Compound	Space group	Functional	Calculated Eg [eV]
C2In2WZr3	P3m1, #156	LDA (VWN)	0.00